Simulation summary

Ti5In3 (space group P63/mcm)
functional: SevenNet-0 (machine-learned potential)
lowest optical phonon at the zone centre (negative if imaginary): 52.39 cm⁻¹

ZnNi5 (space group Cmmm)
functional: PBEsol
lowest optical phonon at the zone centre (negative if imaginary): 172.7 cm⁻¹

rhombohedral KGdSSe (space group R3m)
functional: r2SCAN
lowest optical phonon at the zone centre (negative if imaginary): 96.78 cm⁻¹

tetragonal Ru<sub>5</sub>Mn<sub>3</sub> (space group I4/mmm)
functional: MACE-MPA-0 (machine-learned potential)
remark: not the ground state
lowest optical phonon at the zone centre (negative if imaginary): 110.1 cm⁻¹

cubic TaRu<sub>4</sub>Au (space group F-43m)
functional: PBEsol
lowest optical phonon at the zone centre (negative if imaginary): -54.85 cm⁻¹

C14H24N2NiO15P4 (space group C2/c), at 1.5 GPa
functional: r2SCAN+rVV10
lowest optical phonon at the zone centre (negative if imaginary): 50.66 cm⁻¹

trigonal ZrHfSnS<sub>6</sub> (space group P3m1)
functional: rev-vdW-DF2
lowest optical phonon at the zone centre (negative if imaginary): 20.46 cm⁻¹

4H-Ge (space group P6<sub>3</sub>/mmc), applied [0001]–[11-20] shear of +4.5%
functional: GFN1-xTB (tight binding)
lowest optical phonon at the zone centre (negative if imaginary): 41.56 cm⁻¹